Computed values

PET-MAD gives Al$_{8}$CO$_{4}$N$_{4}$ [P1, triclinic] (temperature: 1600) a difference between the largest and the smallest expansion along the cell's axes, from 300 K to 1600 K, in dynamics under a universal potential of 1.4 10⁻⁶/K.
r2SCAN predicts that Y$_{4}$Hf$_{4}$N$_{9}$(0 1 1) surface [Immm, orthorhombic] has a surface energy of 1.7 J/m².
r2SCAN predicts that the (102) surface of SnSi9 [P21] has a surface energy of 1.2 J/m².
r2SCAN gives NaLa$_{2}$S$_{3}$(01$\bar{1}$2) surface [P$\bar{3}$m1, trigonal] a work function of 2.6 eV.